Calculated properties

crystal & symmetry & case & functional & result \\
\hline
NaZnSiO3(OH) & P212121 & holes & r2SCAN + spin-orbit coupling & Seebeck coefficient at 900 K (doping 1e+18 per cm³) 824 μV/K; Seebeck coefficient at 900 K (doping 1e+19 per cm³) 626 μV/K; Seebeck coefficient at 900 K (doping 1e+20 per cm³) 428 μV/K; Seebeck coefficient at 900 K (doping 1e+21 per cm³) 230 μV/K \\
TlBS2 & R-3m, rhombohedral & free carriers (electrons) & HSE06 + spin-orbit coupling & Seebeck coefficient at 300 K (doping 1e+18 per cm³) -583 μV/K; Seebeck coefficient at 300 K (doping 1e+19 per cm³) -385 μV/K; Seebeck coefficient at 300 K (doping 1e+20 per cm³) -190 μV/K; Seebeck coefficient at 300 K (doping 1e+21 per cm³) -23 μV/K \\